Calculations on MgTe (P4_2/mnm, no. 136) (uniaxial [100] strain of +0.5%) with TASK yield a strong-absorption onset (α = 10 μm⁻¹) of 5.331 eV, an optical reflectance for 589 nm light of 11.40 %, a refractive index n (λ = 589 nm) of 2.019, an extinction coefficient k at 589 nm of 0.000, a refractive index n (λ = 193 nm) of 2.862 and an extinction coefficient k at 193 nm of 1.862.
Calculations on Cr2N (I4_1/amd, no. 141) with DFT-r2SCAN yield a heat of formation of -0.18 eV/atom. Measurements on Cr2N (P-31m) find a formation enthalpy of -25.2 kcal/mol, or -0.364 eV/atom (298 K).
Calculations on quaternary Heusler MnFeCoGa (F-43m) with PBEsol+DMFT yield a calculated Eg of 0.00 eV.
Calculations on Y3Si (Pm-3m, no. 221) with mBEEF yield a cell volume per atom of 25.3 Å^3/atom.
Calculations on ZrPd2NiGe2 (P-4m2, no. 115) with DFT-PBEsol yield a heat of formation of -0.37 eV/atom.
Calculations on MgCd3SSe3 (P3m1) with DFT-PBEsol yield a wavenumber of the lowest-lying optical phonon at the Brillouin zone centre (negative if imaginary) of 27.12 1/cm.
With DFT-r2SCAN, we obtain for Sc2Pd2Pb (P4/mbm) (-3% biaxial strain in the (110) plane) a cell length a of 7.667 Å, a unit-cell edge length c of 3.221 Å, a ρ_calc of 8.962 g/cm^3, an average nearest-neighbor distance ⟨dNN⟩ of 2.783 Å, a distance from lead to the closest atom in its first coordination shell of 2.966 Å and a largest Pb–ligand distance in the first coordination shell of 3.339 Å.
With vdW-DF2, we obtain for Hf3TaS2Se4Te2 (P3m1, no. 156) (remark: doubtful: it includes the strain energy of another functional's geometry) a heat of formation of -0.94 eV/atom.
With r2SCAN+D3(BJ), we obtain for CuNCO (P2_1/m, no. 11) a me* of 1.43 m_e.
With optPBE-vdW, we obtain for CdSnAsSb (Cc, no. 9) (uniaxial [001] strain of +2%) a cell volume per atom of 33.4 Å^3/atom.
With DFT-PBEsol, we obtain for δ-TiH2 (Fm-3m, no. 225) (under uniaxial strain of +2% in the [110] direction, other dimensions fixed) a wavenumber of the lowest-lying optical phonon at the Brillouin zone centre (negative if imaginary) of 1097 1/cm.
With SevenNet-0 (machine-learned potential), we obtain for YAg3Sb2 (P-3m1, no. 164) a C11 of 102.6 GPa, a C12 of 62.64 GPa, a C13 of 53.91 GPa, a C33 of 80.01 GPa and a C44 of 11.13 GPa.
With DFT-PBEsol, we obtain for Tl2GeSe3 (P-1) (-1.5% biaxial strain in the (001) plane) a me* of 0.27 m_e.
Calculations on ordered MgCd0.25Hg0.75LaIn (P-43m, no. 215) with DFT-r2SCAN yield a ρ_calc of 7.229 g/cm^3, an average nearest-neighbor distance ⟨dNN⟩ of 3.227 Å, a cell length a of 7.486 Å and an average Hg-site bond length (8 nearest neighbors) of 3.238 Å.
Calculations on ordered CaPdSn1.5Ge0.5 (Cm, no. 8) with DFT-PBEsol yield a cell volume per atom of 21.7 Å^3/atom.
Calculations on BaLaPSe (R3m) with DFT-PBEsol (remark: without LO-TO splitting) yield a maximum zone-center phonon frequency (no LO-TO splitting) of 230 1/cm.